Simulation summary

1. AuBa2O2I in R-3m: HSE06 hybrid DFT E_form -1.98 eV atom⁻¹
2. Ni3GeP2 in Cc: r2SCAN meta-GGA E_form -0.41 eV atom⁻¹
3. Rb2TeSe4 in Cmcm: r2SCAN+rVV10 E_form -0.75 eV atom⁻¹
4. PdMgEu in Pnma: DFT (PBE) E_form -0.63 eV atom⁻¹
5. Sc4N2S3 in C2/m: r2SCAN+rVV10 E_form -2.19 eV atom⁻¹
6. Au7Cu in R3m: r2SCAN meta-GGA E_form 0.04 eV atom⁻¹
7. UAlSr2O6 in Fm-3m: r2SCAN+U E_form -3.43 eV atom⁻¹
8. NaGe2N3 in Cmc2_1: DFT (PBE) E_form -0.18 eV atom⁻¹
9. ordered Cs0.6Na0.4Cl in P4/mmm: r2SCAN+rVV10 E_form -2.14 eV atom⁻¹
10. arsenious oxide in Pc: r2SCAN+D4 E_form -0.98 eV atom⁻¹; vs measured: As2O3 (phase not stated): formation enthalpy -656.8 kJ/mol, or -1.361 eV/atom
11. IrSbTe in P2_13: r2SCAN+D4 E_form -0.49 eV atom⁻¹
12. ScMgLuSe4 in Imma: r2SCAN meta-GGA E_form -1.88 eV atom⁻¹
13. Zn6NdBa2 in Imma: r2SCAN meta-GGA E_form -0.30 eV atom⁻¹
14. VFeCu2O4 in P2/m: r2SCAN+U E_form -1.53 eV atom⁻¹
15. K2CdAu2(CN)6 in C2/m: r2SCAN meta-GGA E_form 0.07 eV atom⁻¹
16. PdNiTe2 in P-3m1: r2SCAN+rVV10 E_form -0.26 eV atom⁻¹